DFT results

crystal & system & functional & remark & electron affinity [eV] \\
\hline
SnS₂ & 2D slab, under an in-plane biaxial strain of +0.75% & HSE06@PBE & - & 5.1 \\
Re₂HfMoS₄Se₄ & 2D slab & DFT (PBE) & doubtful & 4.6 \\
GaS & 2D slab, ε = +1.6% along the shortest lattice translation, zero transverse strain & HSE06@PBE & - & 3.4 \\
Bi₂Se₃ & 2D slab & PBEsol+D3 & - & 5.0 \\
ordered SnS₁.₅Se₀.₅ & 2D slab & DFT (PBEsol) & doubtful & 5.2 \\
GeNBr & 2D slab & DFT (PBE) & - & 5.0 \\
ZrSnS₄ & 2D slab & rVV10 & - & 6.4 \\
PtPdSe₂S₂ & 2D slab, uniaxial Δa/a0 = +1%, with a the shortest lattice vector & DFT (PBE) & doubtful & 4.5 \\
ordered AlSe₀.₅S₀.₅ & 2D slab, under an in-plane biaxial strain of +1% & DFT (r2SCAN) & - & 3.9 \\
Ba₃SnO₄ & 2D slab, uniaxial Δa/a0 = +2%, with a the shortest lattice vector & PW91 & doubtful & 2.5 \\
GeS & 2D slab & DFT (r2SCAN) & - & 3.3 \\
Cd₂PI & 2D slab & PBE+D3(BJ) & - & 3.7 \\
SnPtSe4 & sheet, +2.4% uniaxial strain in its plane, at right angles to a shortest lattice vector & PBE0@PBE & - & 4.3 \\
CdBiO₂Cl & 2D slab & DFT (PBEsol) & - & 3.6 \\
TiSnS4 & sheet & BLYP & - & 6.1 \\
MoSe2 & sheet & RPBE & - & 3.9 \\